Computed values

ordered AlP0.5Sb0.5 (space group No. 160) by PET-MAD-S 1.6 (machine-learned potential) => heat of formation -0.40 eV per atom
2H-carborundum by PBE+D3 (remark: doubtful: it includes the strain energy of another functional's geometry) => heat of formation -0.25 eV per atom; vs observed: SiC (cubic, beta, F-43m): formation enthalpy = -65.3 kJ/mol (298.15 K)
MnKCsH6 (space group No. 216) by MACE-MPA-0 (machine-learned potential) => heat of formation -0.16 eV per atom
W3Te2S4, 2D sheet by DFT-PBE => heat of formation -0.58 eV per atom
AlGa5PN2As3 (space group No. 6) by PET-MAD-S 1.6 (machine-learned potential) => heat of formation -0.29 eV per atom
BiRbO2 (space group No. 15) by r2SCAN+D3(BJ) => heat of formation -1.50 eV per atom
ordered CuI0.75Br0.25 (space group No. 215) by DFT-PBEsol => heat of formation -0.28 eV per atom
WGeSi (space group No. 107) by SCAN (remark: doubtful: it includes the strain energy of another functional's geometry) => heat of formation -0.08 eV per atom
ReMo3S4Se4 (space group No. 6) by PBE+D3(BJ) => heat of formation -0.70 eV per atom
NbVCN (space group No. 156) by DFT-PBEsol => heat of formation -0.75 eV per atom
GaAl2LaO6 (space group No. 146) by DFT-PBEsol => heat of formation -2.81 eV per atom
ordered W0.5Mo0.5Se2 (space group No. 51), 2D sheet, 1-layer slab by PBE+D3(BJ) => heat of formation -0.51 eV per atom